First-principles data

isolated Y adatom on an unsupported hBN monolayer; rev-vdW-DF2 (remark: the electrons may not be bound; the conduction band edge is a weakly bound state; such values missed their lab check); trap depth Ec − Et (0/-): 0.05 eV
N on O's site in a stack of orthorhombic Hf0.5Zr0.5O2 between W(001) electrodes with 6.0 more O per nm², in the electrode's outer plane at interface 1, at a site bonded to 1 W + 2 Zr, 7.5×10¹³ per cm²; DFT (r2SCAN) (remark: one site in one model; the defect moves or rebonds away from this site; includes another atom's leaving its site; includes a wider rearrangement of the stack; only its sign was checked against measurements); shift in electron barrier height (positive if the EWF increases): -0.12 eV
the gas-phase ion-pair formation e⁻ + SiMe2(OMe)2 → SiMe2(OMe)⁺ + OCH3⁻ + e⁻; ωB97M-V//ωB97X-D3(BJ) (remark: not checked against measurements); reaction threshold energy from thermochemistry at 0 K: 9.59 eV
nitrogen substituting for oxygen in amorphous InGaZnO4 with a low density of 4.75 g/cm³, at an O site originally bonded to Ga at 1.82 Å, In at 2.06 Å, In at 2.11 Å, Fermi level at the conduction band minimum, against ½N2 and ½O2; DD-PBE0 (remark: a learned potential made the glass; not checked against measurements, and a related check on crystals missed; a single hole may be bound too weakly; one site in one model); energy required to form the defect in charge state 0: 4.80 eV